Calculated properties

We ran DFT (PBEsol) on a neutral vacancy on the Sn sublattice in intermetallic Ag3Sn (No. 139) (32-atom cell, Ag-rich) and found that its formation enthalpy is 0.89 eV.